Simulation summary

At the DFT (r2SCAN) level, the N atom at the [1-100]-axis symmetric tilt grain boundary on the (11-21) plane of hcp Ru (best interstitial site found, one segregated atom per 0.84 nm² of boundary plane) (remark: this method missed its lab check) shows a segregation energy relative to an interstitial site in bulk Ru (negative = favorable segregation) of -0.55 eV.

At the DFT (PBEsol) level, B at the coincidence interface between Ru(0001) and bcc Ta(110) (solute coverage 1 atom per 0.76 nm², 6:5 coincidence cell, 19.5° rotation, Ta strained 0.2% and -1.8%) (remark: not checked against measurements; an idealized interface, with no sites tried inside the Ta) shows a lowest segregation energy, referenced to an interstitial site in bulk Ru (negative values favour segregation) of -1.20 eV.